Computed values

With HISS, we obtain for a (10-11) slab of Ca3Mg4Y2 [P-3m1] (12.9 Å thin film) a density of states within about 0.2 eV of the Fermi level of 0.748 states/eV per atom. Calculations on a (110) slab of Sr2OTe [Cmcm] (4.1 Å thin film) with r2SCAN+D3(BJ)-ATM yield a surface energy of 0.6 J/m2. With PBEsol, we obtain for a neutral Y vacancy (14-fold site) in Y5Ni2Sn [Fmmm] (32-atom cell, from the pure elements) a formation energy of 1.4 eV. With PET-OMAD-S+D3(BJ) (machine-learned potential), we obtain for Ba4Pd2TeS [Imma] a shear modulus (Hill average) of 19.31 GPa, a Young's modulus (Hill average) of 50.58 GPa, a highest zone-centre vibration of the computed cell of 161.6 cm⁻¹, an energy of mixing from Ba2PdS and Ba2PdTe in the Imma structure of 46.59 meV/atom, a Poisson's ratio (Hill average) of 0.309 and a longitudinal speed of sound in a polycrystal of 3.517 km/s. With r2SCAN, we obtain for a (110) slab of MnNiSn [F-43m] (10.2 Å thin film) a surface energy of 1.3 J/m2. Calculations on the (100) surface of RbSrCl2Br [P4/mbm] (3.8 Å film) with PBEsol yield an ionization potential of 6.1 eV. With TASK, we obtain for a mercury atom occupying an aluminum lattice site in AuAlS2 [C2/c] (Hg doping level: 12.5%) a calculated widest gap near the Fermi level of 1.723 eV and a calculated gap between filled and empty levels of 0.000 eV. Calculations on a (100) slab of Na2MgSnSe4 [I-4] (10.3 Å thin film) with PBEsol yield a mean distance to the nearest neighbour of 2.627 Å, a distance between the film's outermost nuclei of 9.973 Å and a shortest distance between two atoms of 2.468 Å. Calculations on TaCrGaC [P-3m1] with PBEsol yield a density of states within about 0.2 eV of the Fermi level of 0.619 states/eV per atom, a shear modulus (Hill average) of 112.4 GPa, a Young's modulus (Hill average) of 284.7 GPa, an elastic constant C11 of 329.0 GPa, an elastic constant C12 of 128.9 GPa and an elastic constant C13 of 147.9 GPa. With PBEsol, we obtain for a (001) slab of Co2Cu5 [C2/m] (7.6 Å thin film) a surface energy of 3.0 J/m2. Calculations on Ca14Mg4SN11 [P1] with optB86b-vdW yield a largest spin moment on one atom of 0.107 μB. Calculations on a chlorine atom occupying a sulfur lattice site (site 3 of 3) in MgLa3AlS7 [P6_3] (sublattice concentration 1/14) with PBEsol yield a substitution energy of 0.6 eV.